Relaxed structures from a DFT study of these cases:
- N on Si's site with added H near the interface of Si4O5N2 on Si(001)
- N on Si's site near the interface of Si4O5N2 on Si(001)

They can include metastable forms and reference structures, such as a clean host or a free molecule. Learned potentials proposed many of the starting structures, and made any amorphous part.

A periodic cell (H6N23O54Si153, charge +1), relaxed in r2SCAN:
236
Lattice="11.5491 0 0 0 11.5491 0 -0.5436 -0.5228 28.8671" pbc="T T T"
O 10.916 7.298 0.146
O 0.393 11.331 0.3
O 3.304 11.308 0.325
Si 10.299 11.416 0.487
Si 2.201 3.554 0.624
Si 9.306 3.851 0.574
O 5.161 6.019 0.588
Si 4.575 7.527 0.648
Si 4.947 11.242 0.622
Si 5.208 3.287 0.81
Si 9.47 7.438 0.983
Si 2.272 7.581 1.008
Si 1.844 11.338 1.117
Si 9.557 1.783 1.804
O 5.539 8.059 1.851
Si 9.542 9.569 1.947
Si 5.47 5.229 2.034
Si 1.783 5.514 2.007
Si 5.479 1.455 2.122
Si 1.829 1.822 2.215
Si 9.364 5.518 2.231
Si 5.523 9.652 2.291
Si 1.809 9.41 2.383
Si 7.575 1.707 3.253
Si 11.343 1.845 3.406
Si 11.393 5.545 3.422
Si 7.378 5.597 3.418
Si 7.608 9.634 3.384
Si 3.637 5.542 3.495
Si 11.32 9.441 3.515
Si 3.687 1.71 3.617
Si 3.678 9.549 3.746
Si 7.482 3.634 4.726
Si 7.479 7.594 4.706
Si 7.564 -0.083 4.808
Si 11.335 7.479 4.814
Si 11.336 11.436 4.793
Si 3.684 3.667 4.908
Si 11.361 3.688 4.856
Si 3.682 7.488 4.872
Si 3.625 11.437 5.05
Si 9.38 7.503 6.141
Si 5.63 3.648 6.21
Si 1.73 3.661 6.231
Si 9.391 3.681 6.16
Si 1.716 7.509 6.185
Si 5.623 7.526 6.186
Si 5.645 11.404 6.22
Si 9.436 11.424 6.204
Si 1.649 11.419 6.254
Si 9.407 9.446 7.513
Si 1.684 9.451 7.528
Si 5.595 9.452 7.546
Si 5.617 1.745 7.595
Si 1.703 1.764 7.616
Si 9.402 1.783 7.58
Si 1.721 5.601 7.577
Si 5.628 5.593 7.557
Si 9.382 5.598 7.553
Si 3.674 1.728 8.915
Si 11.321 1.741 8.937
Si 3.675 5.6 8.916
Si 11.325 5.594 8.922
Si 7.5 9.446 8.925
Si 3.626 9.469 8.859
Si 11.326 9.452 8.891
Si 7.495 1.763 8.995
Si 7.495 5.585 8.983
Si 3.633 7.569 10.243
Si 3.664 3.646 10.266
Si 11.302 3.645 10.273
Si 7.486 7.531 10.314
Si 11.337 7.553 10.259
Si 3.66 11.352 10.269
Si 7.527 11.352 10.318
Si 11.353 11.354 10.292
Si 7.442 3.683 10.389
Si 1.753 -0.211 11.643
Si 5.574 -0.166 11.64
Si 1.714 3.539 11.569
Si 1.714 7.525 11.63
Si 9.435 7.553 11.635
Si 9.41 3.596 11.671
Si 5.516 7.643 11.652
Si 9.457 11.321 11.689
Si 5.468 3.714 11.78
Si 1.58 5.474 12.811
Si 9.397 5.584 12.881
Si 1.714 1.682 13.049
Si 5.309 5.788 13.047
Si 1.807 9.442 13.039
Si 5.524 1.698 13.059
Si 9.423 1.67 13.072
Si 9.484 9.414 13.095
Si 5.681 9.534 13.096
Si 7.418 5.798 14.077
Si -0.262 5.352 14.266
Si -0.192 1.559 14.446
Si 7.46 1.7 14.397
Si -0.091 9.285 14.414
Si 3.749 9.563 14.436
Si 3.616 1.697 14.457
Si 3.109 5.605 14.549
Si 7.6 9.614 14.537
Si 7.309 3.852 15.284
Si 0.408 7.209 15.488
Si 7.697 7.549 15.619
N 2.237 6.815 15.664
Si 11.232 3.475 15.791
Si 3.595 3.673 15.773
Si 3.719 7.705 15.868
Si -0.167 11.158 15.852
Si 3.612 -0.178 15.952
Si 7.615 -0.015 16.078
Si 9.063 3.86 16.73
Si 5.601 4.434 16.798
Si 9.819 7.076 16.779
Si 5.834 6.799 16.945
Si 1.7 3.177 17.034
H 1.707 1.675 17.121
Si 5.564 -0.026 17.325
N 9.338 5.444 17.349
Si 1.648 10.709 17.267
Si 9.688 -0.069 17.485
O 8.307 2.797 17.787
O 1.545 9.05 17.808
O 5.383 10.131 18.23
O 6.032 3.976 18.345
N 5.651 1.376 18.427
O 10.258 1.113 18.511
O 6.272 6.962 18.508
N 9.901 7.609 18.451
O 9.5 10.208 18.47
Si 6.904 2.623 18.61
O 1.967 3.728 18.553
Si 9.67 5.964 18.924
Si 1.843 0.027 19.445
O 11.046 5.28 19.423
Si 1.765 8.654 19.439
Si 9.431 8.918 19.444
O 3.406 8.716 19.531
N 3.574 -0.048 19.618
Si 4.433 9.977 19.566
Si 4.557 1.365 19.81
N 1.05 1.56 19.948
Si 7.127 7.071 19.895
Si 10.866 1.361 20.022
N 7.82 8.661 19.995
O 7.412 2.347 20.107
Si 1.949 3.109 20.062
N 8.457 5.917 20.094
O 1.218 7.209 20.088
N 1.212 10.114 20.215
N 3.501 2.57 20.6
Si 0.442 5.787 20.64
O 7.569 -0.278 20.787
O 10.377 9.081 20.798
O 5.428 9.718 20.81
O 10.587 0.058 20.926
O 10.156 2.555 20.858
O 1.403 4.448 20.92
H 6.122 6.864 20.935
Si 7.039 9.762 21.052
Si 7.071 1.21 21.237
Si -0.128 10.264 21.262
N 5.39 1.191 21.353
Si 9.058 5.696 21.7
N 10.811 5.993 21.941
H 2.92 0.557 22.097
Si 3.906 1.642 22.098
O 8.709 4.207 22.223
Si 9.295 2.705 22.252
O 8.027 1.696 22.443
O 8.123 6.743 22.507
O 7.348 9.302 22.584
O 0.442 10.463 22.767
Si 7.255 7.848 23.302
O 5.666 7.464 23.351
O 10.23 2.431 23.531
O 3.983 2.068 23.666
H 1.353 4.847 23.672
Si 11.009 6.231 23.66
O 10.841 7.808 24.038
Si 1.008 10.944 24.234
H 7.096 4.407 24.288
N 0.884 5.505 24.28
O 3.246 8.11 24.334
O 2.531 -0.039 24.368
O 9.685 5.596 24.386
Si 4.729 7.527 24.674
O 0.1 0.618 24.759
Si 3.602 1.055 24.929
N 7.865 7.769 24.898
Si 10.48 1.705 24.955
N 7.144 4.965 25.13
N 0.904 9.517 25.162
O 4.63 6.029 25.333
Si 8.421 6.102 25.278
Si 10.927 8.788 25.336
O 4.926 0.272 25.431
O 9.808 9.948 25.418
Si 2.222 8.523 25.549
O 9.187 0.945 25.568
N 5.402 8.616 25.822
Si 1.367 5.572 25.944
O 10.91 2.858 25.985
Si 7.083 8.838 26.025
N 7.283 10.559 26.019
O 3.044 1.965 26.14
Si 5.762 5.148 26.131
O 1.833 7.096 26.216
Si 8.907 11.04 26.226
O 2.498 4.489 26.366
Si 5.945 -0.08 26.661
O 10.886 7.933 26.702
O 2.992 9.392 26.661
N 5.12 3.682 26.774
N 8.894 6.153 26.908
Si 3.42 3.31 27
N 0.029 5.282 26.994
Si 4.482 9.096 27.176
O 6.501 1.3 27.305
Si -0.392 3.655 27.356
O 6.312 6.034 27.387
Si 10.474 6.528 27.406
O 7.488 8.378 27.537
O 9.238 11.043 27.82
Si 6.1 2.764 27.912
Si 7.648 6.787 27.916
N 5.122 10.534 27.891
O 0.746 2.837 28.154
O 4.397 7.882 28.223
O 7.469 3.446 28.442
O 9.945 3.662 28.398
H 1.209 7.31 28.521
N 3.204 3.004 28.718

A periodic cell (H6N23O54Si153, charge -1), relaxed in r2SCAN:
236
Lattice="11.5491 0 0 0 11.5491 0 -0.5436 -0.5228 28.8671" pbc="T T T"
O 10.906 7.302 0.13
O 3.307 11.347 0.323
O 0.402 11.376 0.304
Si 10.306 11.433 0.502
Si 9.3 3.855 0.552
O 5.15 6.051 0.593
Si 4.951 11.272 0.622
Si 2.194 3.585 0.652
Si 4.578 7.564 0.654
Si 5.187 3.306 0.818
Si 9.469 7.468 0.982
Si 2.279 7.624 1.022
Si 1.853 11.38 1.127
Si 9.568 1.811 1.812
O 5.56 8.101 1.84
Si 5.475 5.258 2.035
Si 1.804 5.556 2.024
Si 9.562 9.597 1.965
Si 5.49 1.483 2.132
Si 1.849 1.857 2.239
Si 9.39 5.538 2.21
Si 5.543 9.692 2.291
Si 1.832 9.458 2.395
Si 7.588 1.752 3.269
Si 11.362 1.889 3.415
Si 7.402 5.632 3.408
Si 11.411 5.59 3.423
Si 7.624 9.685 3.402
Si 3.661 5.59 3.512
Si 11.348 9.487 3.525
Si 3.709 1.754 3.641
Si 3.705 9.604 3.758
Si 7.509 3.688 4.74
Si 7.51 7.636 4.708
Si 11.372 -0.065 4.798
Si 7.589 -0.028 4.837
Si 11.367 7.527 4.817
Si 3.715 3.719 4.928
Si 11.392 3.738 4.86
Si 3.713 7.544 4.885
Si 3.66 -0.062 5.079
Si 9.42 7.565 6.142
Si 9.486 -0.062 6.213
Si 1.758 3.722 6.246
Si 5.663 3.719 6.233
Si 9.431 3.743 6.167
Si 1.747 7.568 6.195
Si 5.657 7.592 6.199
Si 1.679 -0.071 6.275
Si 5.673 -0.067 6.269
Si 1.721 9.509 7.547
Si 9.461 9.511 7.518
Si 1.737 1.831 7.637
Si 5.653 1.84 7.648
Si 9.471 1.848 7.587
Si 1.758 5.666 7.594
Si 5.665 5.669 7.581
Si 9.437 5.667 7.552
Si 5.64 9.515 7.576
Si 3.707 5.689 8.942
Si 11.369 5.682 8.946
Si 3.662 9.537 8.884
Si 7.568 9.513 8.932
Si 11.37 9.523 8.917
Si 3.687 1.841 8.963
Si 7.582 1.828 8.999
Si 11.374 1.841 8.983
Si 7.56 5.667 8.971
Si -0.155 -0.112 10.311
Si 3.698 -0.11 10.273
Si 7.588 -0.129 10.329
Si -0.175 3.76 10.331
Si 3.661 3.769 10.336
Si -0.157 7.633 10.302
Si 3.664 7.646 10.289
Si 7.576 7.604 10.313
Si 7.562 3.757 10.356
Si 5.621 -0.14 11.635
Si 5.611 7.676 11.611
Si 9.508 -0.165 11.723
Si 1.796 -0.081 11.651
Si 5.602 3.733 11.672
Si 9.488 3.741 11.726
Si 1.721 3.804 11.731
Si 9.502 7.628 11.688
Si 1.749 7.656 11.705
Si 5.519 5.739 12.899
Si 1.755 1.833 13.041
Si 5.581 1.758 13.003
Si 9.579 5.708 13.026
Si 9.451 1.776 13.051
Si 1.662 5.749 13.119
Si 5.724 9.545 13.076
Si 1.862 9.599 13.07
Si 9.602 9.483 13.154
Si 7.518 5.815 14.063
Si 3.646 5.76 14.349
Si 7.484 1.726 14.377
Si -0.176 1.78 14.401
Si 3.686 1.832 14.407
Si 3.82 9.535 14.433
Si 0.023 9.513 14.527
Si 7.646 9.607 14.515
Si -0.2 5.692 14.676
Si 7.314 3.87 15.264
Si 7.629 7.547 15.64
Si 3.635 3.822 15.695
Si -0.157 -0.104 15.793
Si 3.674 -0.085 15.794
Si 11.244 3.605 15.84
Si 3.531 7.616 15.807
Si 7.612 -0.029 16.042
N -0.292 6.89 15.976
Si 1.1 8.154 16.407
Si 9.026 3.793 16.747
Si 9.688 6.956 16.739
Si 5.609 4.478 16.78
Si 5.705 6.86 16.926
Si 1.727 10.777 16.937
H 1.847 1.806 16.988
Si 1.745 3.294 16.995
Si 5.534 -0.051 17.257
Si 9.674 -0.063 17.432
N 9.223 5.362 17.399
O 8.237 2.704 17.761
O 1.085 7.87 18.065
O 5.322 10.075 18.119
O 6.003 3.946 18.321
N 5.606 1.311 18.419
N 9.815 7.552 18.38
O 9.545 10.158 18.374
O 10.153 1.08 18.538
O 6.198 6.944 18.503
Si 6.837 2.576 18.591
O 1.984 3.715 18.571
Si 9.647 5.931 18.925
Si 1.804 -0.148 19.229
O 3.307 8.61 19.361
Si 9.405 8.878 19.354
Si 4.356 9.861 19.434
O 11.03 5.277 19.452
Si 1.68 8.33 19.495
N 3.517 -0.167 19.564
Si 4.497 1.241 19.777
N 1.02 1.421 19.835
Si 7.1 7.045 19.844
N 7.795 8.637 19.919
Si 10.845 1.27 20.003
Si 1.896 2.972 20.018
N 1.142 9.935 20.021
O 7.337 2.316 20.104
N 8.431 5.9 20.104
O 1.289 7.026 20.488
N 3.449 2.451 20.574
O 7.505 -0.339 20.726
Si 0.403 5.63 20.739
O 10.338 8.989 20.737
O 5.364 9.599 20.684
O 10.592 -0.041 20.908
O 10.147 2.457 20.879
H 6.136 6.862 20.931
O 1.288 4.228 20.964
Si 6.969 9.698 20.962
Si 7.012 1.143 21.198
Si -0.118 10.149 21.152
N 5.333 1.076 21.336
Si 8.988 5.618 21.7
N 10.73 5.855 21.991
H 2.876 0.451 22.092
Si 3.85 1.545 22.061
Si 9.235 2.633 22.228
O 8.611 4.122 22.193
O 7.987 1.596 22.412
O 7.266 9.233 22.508
O 8.074 6.654 22.556
O 0.528 10.337 22.652
Si 7.202 7.805 23.27
O 5.614 7.417 23.356
O 10.139 2.436 23.549
O 3.923 2.018 23.626
H 1.297 4.801 23.682
Si 10.944 6.167 23.674
O 10.775 7.756 24.029
Si 0.996 10.874 24.132
H 7.047 4.406 24.309
N 0.846 5.477 24.285
O 3.211 8.097 24.333
O 2.501 -0.085 24.378
O 9.642 5.543 24.442
O 0.042 0.545 24.587
Si 4.692 7.52 24.679
Si 3.567 1.031 24.907
Si 10.485 1.665 24.919
N 7.816 7.767 24.88
N 7.094 4.967 25.148
N 0.865 9.479 25.114
Si 8.372 6.103 25.284
Si 10.89 8.753 25.309
O 4.907 0.274 25.415
O 4.584 6.039 25.374
O 9.776 9.917 25.422
Si 2.182 8.504 25.542
O 9.216 0.929 25.61
N 5.365 8.636 25.806
Si 1.335 5.552 25.939
O 11.028 2.774 25.955
Si 7.049 8.846 26.004
N 7.268 10.569 26.013
O 3.028 1.952 26.127
Si 5.724 5.157 26.156
O 1.808 7.074 26.216
Si 8.899 11.021 26.24
O 2.462 4.468 26.366
Si 5.928 -0.066 26.646
O 10.874 7.907 26.682
O 2.946 9.382 26.655
N 5.089 3.684 26.781
N 8.854 6.168 26.914
Si 3.394 3.295 26.998
N -0.009 5.254 26.982
Si 4.447 9.118 27.164
O 6.484 1.315 27.294
Si -0.401 3.614 27.325
O 6.285 6.043 27.407
Si 10.445 6.511 27.394
O 7.45 8.393 27.521
O 9.227 11.009 27.834
Si 6.069 2.768 27.922
Si 7.62 6.811 27.925
N 5.094 10.555 27.874
O 0.708 2.849 28.208
O 4.385 7.908 28.217
O 9.864 3.587 28.272
O 7.416 3.465 28.483
H 1.204 7.348 28.538
N 3.183 3.009 28.717

A periodic cell (H6N23O54Si153, charge +1), relaxed in HSE06:
236
Lattice="11.5491 0 0 0 11.5491 0 -0.5436 -0.5228 28.8671" pbc="T T T"
O 10.912 7.286 0.118
O 3.306 11.334 0.347
O 0.401 11.37 0.335
Si 10.308 11.425 0.524
Si 9.304 3.838 0.55
O 5.161 6.05 0.616
Si 4.946 11.262 0.631
Si 2.198 3.588 0.672
Si 4.584 7.558 0.678
Si 5.173 3.308 0.823
Si 9.48 7.455 0.971
Si 2.286 7.606 1.051
Si 1.853 11.371 1.145
Si 9.576 1.802 1.829
O 5.562 8.094 1.865
Si 5.478 5.252 2.049
Si 9.569 9.58 1.97
Si 5.486 1.48 2.136
Si 1.817 5.543 2.058
Si 9.4 5.525 2.207
Si 1.859 1.85 2.255
Si 5.544 9.685 2.303
Si 1.833 9.446 2.41
Si 7.59 1.739 3.272
Si 11.368 1.877 3.428
Si 7.413 5.614 3.413
Si 11.413 5.573 3.435
Si 7.631 9.669 3.403
Si 3.672 5.577 3.536
Si 11.349 9.47 3.534
Si 3.718 1.742 3.656
Si 3.708 9.591 3.768
Si 7.514 3.669 4.745
Si 7.515 7.621 4.707
Si 11.375 -0.082 4.801
Si 7.593 -0.045 4.837
Si 11.37 7.51 4.822
Si 3.728 3.703 4.947
Si 11.394 3.723 4.874
Si 3.72 7.533 4.895
Si 3.666 -0.078 5.089
Si 9.422 7.548 6.141
Si 9.488 -0.084 6.212
Si 5.678 3.697 6.25
Si 9.43 3.724 6.176
Si 1.75 7.549 6.196
Si 5.666 7.573 6.201
Si 1.68 -0.093 6.275
Si 5.682 -0.093 6.271
Si 1.763 3.705 6.254
Si 1.724 9.488 7.546
Si 9.463 9.489 7.516
Si 1.739 1.806 7.636
Si 9.469 1.822 7.586
Si 1.762 5.652 7.595
Si 5.676 5.656 7.586
Si 9.437 5.655 7.552
Si 5.648 9.49 7.581
Si 5.666 1.806 7.654
Si 3.714 5.67 8.937
Si 11.369 5.666 8.939
Si 3.664 9.509 8.88
Si 7.577 9.485 8.937
Si 11.372 9.498 8.913
Si 3.692 1.811 8.954
Si 7.591 1.785 9.011
Si 11.372 1.812 8.975
Si 7.569 5.663 8.981
Si -0.157 -0.141 10.305
Si 3.706 -0.14 10.265
Si -0.181 3.735 10.306
Si 3.664 3.743 10.313
Si 7.56 3.735 10.329
Si -0.156 7.612 10.3
Si 3.672 7.623 10.287
Si 7.588 7.596 10.346
Si 7.602 -0.179 10.351
Si 5.619 -0.174 11.637
Si 1.798 -0.106 11.631
Si 5.606 3.716 11.64
Si 5.606 7.67 11.628
Si 9.532 -0.214 11.749
Si 9.478 3.708 11.69
Si 1.717 3.77 11.692
Si 1.75 7.618 11.695
Si 9.529 7.616 11.723
Si 5.512 5.71 12.876
Si 5.605 1.747 12.961
Si 1.755 1.809 13.008
Si 9.428 1.757 13.021
Si 9.546 5.656 13
Si 1.887 9.57 13.041
Si 1.647 5.694 13.092
Si 5.719 9.534 13.112
Si 9.632 9.451 13.24
Si 7.496 5.79 14.05
Si -0.191 1.738 14.341
Si 3.704 1.814 14.336
Si 3.632 5.701 14.313
Si 7.482 1.708 14.366
Si 3.785 9.49 14.459
Si -0.24 5.569 14.617
Si 0.131 9.504 14.587
Si 7.644 9.605 14.55
Si 7.298 3.848 15.248
Si 7.59 7.523 15.618
Si 3.758 -0.064 15.748
Si 3.671 3.768 15.673
Si -0.184 -0.089 15.8
Si 11.181 3.514 15.824
Si 3.511 7.528 15.793
N 11.199 6.761 15.942
Si 7.624 -0.014 16.055
Si 0.986 7.892 16.236
Si 9.619 6.912 16.726
Si 8.983 3.771 16.754
Si 5.617 4.46 16.785
H 1.868 1.765 16.946
Si 1.719 3.405 16.942
Si 5.694 6.831 16.94
Si 1.771 0.157 16.983
Si 5.56 -0.011 17.278
N 9.19 5.335 17.399
Si 9.664 -0.04 17.467
O 8.223 2.674 17.76
O 1.06 8.307 17.833
O 5.293 10.123 18.108
O 6.01 3.951 18.322
N 9.793 7.544 18.346
N 5.591 1.34 18.428
O 9.52 10.161 18.354
O 1.983 3.642 18.518
O 6.196 6.95 18.499
O 10.194 1.087 18.561
Si 6.833 2.581 18.61
Si 9.609 5.929 18.921
O 3.256 8.698 19.266
Si 9.39 8.878 19.335
Si 1.809 -0.005 19.351
O 11.002 5.28 19.419
Si 1.627 8.473 19.36
Si 4.341 9.909 19.427
N 3.515 -0.113 19.585
Si 4.503 1.293 19.804
N 1.001 1.501 19.934
Si 7.086 7.062 19.857
N 7.787 8.654 19.915
N 1.106 10.053 19.947
Si 1.903 3.037 20.045
Si 10.82 1.307 20.059
O 7.334 2.321 20.112
N 8.414 5.918 20.105
O 1.209 7.122 20.249
N 3.45 2.502 20.581
O 7.473 -0.32 20.742
Si 0.377 5.716 20.677
O 10.366 9.01 20.679
O 5.346 9.606 20.657
O 10.565 -0.014 20.938
O 10.116 2.486 20.91
O 1.326 4.354 20.889
H 6.103 6.888 20.927
Si 6.951 9.711 20.968
Si -0.13 10.184 21.143
Si 7.003 1.164 21.224
N 5.324 1.123 21.345
Si 8.988 5.661 21.709
N 10.741 5.925 21.956
H 2.861 0.506 22.083
Si 3.847 1.589 22.087
O 8.621 4.164 22.197
Si 9.215 2.67 22.273
O 7.964 1.635 22.43
O 8.06 6.707 22.519
O 7.234 9.25 22.503
O 0.569 10.331 22.609
Si 7.181 7.825 23.279
O 5.601 7.43 23.355
O 3.93 2.036 23.645
O 10.112 2.455 23.584
H 1.273 4.804 23.67
Si 10.948 6.203 23.664
O 10.778 7.782 24.025
Si 1.001 10.875 24.116
H 7.043 4.409 24.308
N 0.834 5.489 24.269
O 3.213 8.094 24.336
O 2.493 -0.056 24.356
O 9.621 5.579 24.383
O 0.015 0.531 24.524
Si 4.691 7.519 24.691
Si 3.566 1.035 24.923
Si 10.484 1.652 24.934
N 7.804 7.778 24.875
N 7.096 4.976 25.141
N 0.872 9.485 25.098
Si 8.367 6.116 25.27
Si 10.896 8.761 25.321
O 4.896 0.262 25.419
O 4.595 6.037 25.374
Si 2.182 8.497 25.542
O 9.775 9.911 25.454
O 9.225 0.915 25.63
N 5.359 8.631 25.821
Si 1.328 5.545 25.93
O -0.486 2.736 25.97
Si 7.042 8.848 26.016
N 7.263 10.569 26.031
O 3.033 1.955 26.137
Si 5.731 5.157 26.159
O 1.8 7.066 26.201
Si 8.895 11.014 26.27
O 2.456 4.461 26.351
Si 5.914 -0.073 26.657
O 10.896 7.896 26.676
O 2.94 9.364 26.662
N 5.09 3.689 26.79
N 8.864 6.178 26.891
Si 3.394 3.304 27.003
N -0.017 5.238 26.965
Si 4.439 9.108 27.18
O 6.457 1.311 27.299
Si -0.403 3.6 27.33
O 6.299 6.036 27.41
Si 10.453 6.504 27.384
O 7.453 8.386 27.522
Si 6.057 2.764 27.931
Si 7.633 6.805 27.915
N 5.082 10.548 27.883
O 9.223 11.005 27.861
O 9.839 3.568 28.244
O 4.378 7.911 28.245
O 0.688 2.865 28.252
O 7.402 3.436 28.518
H 1.213 7.304 28.563
N 3.175 3.022 28.721

A periodic cell (H6N23O54Si153, net moment 1 μB), relaxed in HSE06:
236
Lattice="11.5491 0 0 0 11.5491 0 -0.5436 -0.5228 28.8671" pbc="T T T"
O 10.911 7.282 0.115
O 3.305 11.332 0.345
O 0.4 11.369 0.334
Si 10.306 11.423 0.524
Si 9.305 3.836 0.553
O 5.16 6.051 0.617
Si 4.946 11.261 0.631
Si 2.199 3.588 0.668
Si 4.583 7.559 0.679
Si 5.176 3.309 0.824
Si 9.48 7.453 0.969
Si 2.285 7.606 1.052
Si 1.852 11.37 1.145
Si 9.575 1.801 1.83
O 5.564 8.097 1.862
Si 9.569 9.578 1.972
Si 5.486 1.48 2.135
Si 5.476 5.252 2.052
Si 1.815 5.542 2.057
Si 9.397 5.525 2.209
Si 1.858 1.851 2.252
Si 5.543 9.686 2.306
Si 1.833 9.447 2.411
Si 7.589 1.74 3.274
Si 11.369 1.879 3.428
Si 7.411 5.615 3.417
Si 11.411 5.574 3.436
Si 7.63 9.669 3.406
Si 3.67 5.578 3.537
Si 11.348 9.471 3.535
Si 3.716 1.744 3.655
Si 3.707 9.593 3.771
Si 7.513 3.67 4.749
Si 7.514 7.622 4.713
Si 11.375 -0.079 4.802
Si 7.591 -0.044 4.839
Si 11.369 7.511 4.825
Si 3.726 3.704 4.949
Si 11.393 3.724 4.875
Si 3.718 7.534 4.898
Si 3.664 -0.075 5.089
Si 9.422 7.551 6.146
Si 9.489 -0.08 6.213
Si 9.43 3.725 6.179
Si 1.748 7.552 6.201
Si 5.663 7.577 6.206
Si 1.679 -0.089 6.278
Si 5.679 -0.089 6.273
Si 1.762 3.707 6.257
Si 5.676 3.699 6.253
Si 1.722 9.492 7.549
Si 9.464 9.495 7.519
Si 1.738 1.809 7.64
Si 9.47 1.824 7.591
Si 1.761 5.653 7.6
Si 5.674 5.658 7.59
Si 9.438 5.656 7.556
Si 5.644 9.497 7.584
Si 5.663 1.809 7.659
Si 3.712 5.672 8.943
Si 11.369 5.667 8.946
Si 3.661 9.517 8.885
Si 7.575 9.496 8.936
Si 11.372 9.505 8.918
Si 3.689 1.815 8.962
Si 7.591 1.787 9.014
Si 11.372 1.815 8.983
Si 7.569 5.665 8.983
Si -0.156 -0.137 10.316
Si 3.701 -0.135 10.276
Si -0.18 3.738 10.317
Si 3.659 3.746 10.323
Si 7.559 3.736 10.333
Si -0.154 7.616 10.304
Si 3.67 7.628 10.29
Si 7.59 7.605 10.336
Si 7.6 -0.171 10.36
Si 5.616 -0.161 11.646
Si 1.795 -0.098 11.649
Si 5.605 3.718 11.644
Si 5.613 7.681 11.618
Si 9.475 3.709 11.696
Si 1.716 3.77 11.71
Si 1.752 7.621 11.701
Si 9.524 7.626 11.717
Si 9.531 -0.204 11.759
Si 5.516 5.723 12.862
Si 1.749 1.812 13.036
Si 5.586 1.758 12.98
Si 9.438 1.764 13.039
Si 9.544 5.668 12.99
Si 1.65 5.701 13.104
Si 5.717 9.539 13.109
Si 1.888 9.57 13.05
Si 9.638 9.454 13.242
Si 7.495 5.79 14.045
Si 3.652 5.694 14.305
Si -0.194 1.742 14.381
Si 7.478 1.712 14.365
Si 3.694 1.817 14.374
Si 3.792 9.489 14.465
Si 7.644 9.608 14.546
Si -0.258 5.566 14.613
Si 0.131 9.499 14.597
Si 7.297 3.851 15.251
Si 7.575 7.525 15.615
Si 3.625 3.788 15.69
Si -0.154 -0.101 15.814
Si 3.743 -0.08 15.759
Si 3.501 7.518 15.784
Si 11.226 3.532 15.853
N 11.169 6.782 15.917
Si 7.629 -0.013 16.055
Si 0.988 7.87 16.238
Si 9.004 3.772 16.736
Si 9.604 6.917 16.718
Si 5.596 4.455 16.768
Si 5.68 6.822 16.933
Si 1.785 0.259 16.999
H 1.868 1.758 16.988
Si 1.695 4.081 17
Si 5.556 -0.018 17.268
N 9.179 5.34 17.394
Si 9.68 -0.044 17.46
O 8.226 2.678 17.747
O 1.055 8.268 17.841
O 5.3 10.116 18.111
O 6.004 3.944 18.307
N 9.789 7.543 18.342
N 5.596 1.331 18.425
O 9.519 10.16 18.357
O 2.032 3.603 18.529
O 6.192 6.947 18.494
O 10.192 1.081 18.565
Si 6.835 2.58 18.593
Si 9.608 5.928 18.911
Si 1.807 -0.019 19.322
O 3.258 8.686 19.268
Si 9.392 8.877 19.331
O 10.996 5.275 19.419
Si 1.629 8.459 19.358
Si 4.339 9.904 19.423
N 3.517 -0.125 19.594
Si 4.501 1.284 19.796
Si 7.085 7.058 19.845
N 7.788 8.648 19.913
N 1.002 1.483 19.958
Si 1.905 3.017 20.032
N 1.109 10.035 19.95
Si 10.829 1.297 20.058
O 7.337 2.32 20.1
N 8.414 5.916 20.101
O 1.213 7.107 20.26
N 3.451 2.488 20.592
O 7.478 -0.327 20.74
Si 0.382 5.7 20.672
O 10.361 9.001 20.682
O 5.346 9.596 20.657
O 10.56 -0.025 20.939
O 10.117 2.477 20.91
O 1.317 4.337 20.894
H 6.111 6.881 20.923
Si 6.949 9.707 20.958
Si -0.129 10.176 21.134
Si 7.005 1.161 21.207
N 5.33 1.113 21.342
Si 8.988 5.653 21.698
N 10.74 5.916 21.954
H 2.879 0.479 22.095
Si 3.851 1.574 22.079
O 8.623 4.159 22.198
Si 9.213 2.661 22.262
O 7.961 1.631 22.422
O 8.064 6.691 22.529
O 7.234 9.242 22.498
O 0.56 10.325 22.613
Si 7.183 7.818 23.27
O 5.602 7.421 23.355
O 3.931 2.027 23.642
O 10.104 2.447 23.582
H 1.31 4.841 23.649
Si 10.947 6.195 23.656
O 10.775 7.775 24.024
Si 0.997 10.871 24.11
H 7.041 4.411 24.302
N 0.835 5.483 24.267
O 3.213 8.089 24.336
O 2.488 -0.062 24.364
O 9.63 5.572 24.394
O 0.013 0.526 24.534
Si 4.692 7.515 24.688
Si 3.565 1.031 24.916
Si 10.479 1.647 24.93
N 7.803 7.774 24.872
N 7.098 4.972 25.139
N 0.87 9.48 25.098
Si 8.369 6.113 25.265
Si 10.895 8.755 25.317
O 4.893 0.254 25.42
O 4.595 6.034 25.375
Si 2.18 8.493 25.54
O 9.774 9.904 25.454
O 9.221 0.909 25.631
N 5.359 8.627 25.819
Si 1.329 5.541 25.925
O 11.05 2.732 25.972
Si 7.041 8.843 26.011
N 7.261 10.564 26.03
O 3.037 1.952 26.135
Si 5.734 5.153 26.157
O 1.801 7.062 26.202
Si 8.894 11.009 26.268
O 2.457 4.459 26.351
Si 5.912 -0.078 26.654
O 10.896 7.893 26.676
O 2.939 9.36 26.661
N 5.092 3.686 26.788
N 8.863 6.174 26.889
Si 3.395 3.3 26.999
N -0.017 5.235 26.96
Si 4.438 9.104 27.178
O 6.454 1.306 27.298
Si -0.403 3.598 27.328
O 6.3 6.03 27.41
Si 10.452 6.5 27.38
O 7.452 8.382 27.518
Si 6.059 2.761 27.929
Si 7.634 6.802 27.912
N 5.082 10.543 27.883
O 9.221 11 27.86
O 0.695 2.863 28.242
O 4.377 7.907 28.243
O 9.849 3.573 28.257
O 7.41 3.429 28.508
H 1.212 7.305 28.564
N 3.178 3.021 28.72
